DFT results

Compound, System, Method, Remark, Result
amorphous phase of InGaZnO4 (270 K/ps quench), "O atom (bonded to 1 In, 2 Ga and 1 Zn; 3.96 Å from the defect) at interstitial H (charge +1; as a hydroxyl; nearest metals Zn at 2.5 Å, Zn at 2.5 Å, In at 2.7 Å, Ga at 3.0 Å and Ga at 3.0 Å)", HSE06 on r2SCAN geometries, such values missed their lab check; a learned potential made the glass, ¹⁷O quadrupole coupling constant (C_Q) 2.16 MHz
amorphous In-Ga-Zn-O (In:Ga:Zn = 4:2:3), "O atom (bonded to 1 In, 1 Ga and 1 Zn at 1.81 to 2.14 Å), non-defective cell, melt-quench realization 4", DFT (r2SCAN), such values missed their lab check; a learned potential made the glass, ¹⁷O quadrupole coupling constant (C_Q) 4.45 MHz; quadrupole asymmetry parameter η 0.72
amorphous In-Ga-Zn-O (In:Ga:Zn = 1:3:6), "O atom (bonded to 1 Ga and 2 Zn; to 1 Ga and 3 Zn without the defect; 3.52 Å from the defect) at an O vacancy holding two H (charge +2; as one H on metal and a hydroxyl; the missing O was bonded to 1 Ga and 3 Zn; nearest metals Ga at 1.7 Å, Zn at 2.0 Å, Zn at 2.1 Å, Zn at 2.4 Å and Ga at 3.3 Å)", DFT (r2SCAN), such values missed their lab check; a learned potential made the glass; includes a lasting rearrangement of the glass, ¹⁷O quadrupole coupling constant (C_Q) 4.55 MHz; quadrupole asymmetry parameter η 0.77
amorphous In-Ga-Zn oxide (In:Ga:Zn = 1:1:2), "O atom (bonded to 2 Ga and 2 Zn; to 2 Ga and 1 Zn without the defect; 3.51 Å from the defect) at an O vacancy (charge +2; the missing O was bonded to 1 In and 2 Ga; nearest metals In at 2.2 Å, Ga at 3.0 Å, Ga at 3.0 Å, Zn at 3.1 Å and Ga at 3.4 Å)", HSE06 on r2SCAN geometries, such values missed their lab check; a learned potential made the glass, ¹⁷O quadrupole coupling constant (C_Q) -4.74 MHz
amorphous In-Ga-Zn oxide (In:Ga:Zn = 5:1:6), "O atom (bonded to 4 Zn; 3.14 Å from the defect) at interstitial H (charge +1; as a hydroxyl; nearest metals Zn at 2.4 Å, Zn at 2.4 Å, In at 2.5 Å, Zn at 2.8 Å and In at 2.9 Å)", LAK on r2SCAN geometries, "such values missed their lab check; a learned potential made the glass; the sign means little, as η is near 1", ¹⁷O quadrupole coupling constant (C_Q) 2.15 MHz
"indium gallium oxide (amorphous, 1 In per 2 Ga)", "O atom (bonded to 2 In and 2 Ga; 2.32 Å from the defect) at an O vacancy (charge 0; the missing O was bonded to 2 In and 1 Ga; nearest metals Ga at 1.6 Å, In at 1.9 Å, In at 2.4 Å, Ga at 3.0 Å and Ga at 3.4 Å)", DFT (r2SCAN), such values missed their lab check; a learned potential made the glass, ¹⁷O quadrupole coupling constant (C_Q) 3.36 MHz; quadrupole asymmetry parameter η 0.27
amorphous In-Ga-Zn-O (In:Ga:Zn = 4:1:1), "O atom (bonded to 3 In and 1 Zn at 2.06 to 2.20 Å), non-defective cell, melt-quench realization 3", LAK on r2SCAN geometries, such values missed their lab check; a learned potential made the glass, ¹⁷O quadrupole coupling constant (C_Q) 2.79 MHz
am-Ga2O3, "O atom (bonded to 3 Ga; 3.88 Å from the defect) at interstitial H (charge +1; as a hydroxyl; nearest metals Ga at 2.4 Å, Ga at 2.5 Å, Ga at 2.6 Å, Ga at 2.7 Å and Ga at 3.2 Å)", LAK on r2SCAN geometries, such values missed their lab check; a learned potential made the glass, ¹⁷O quadrupole coupling constant (C_Q) 5.41 MHz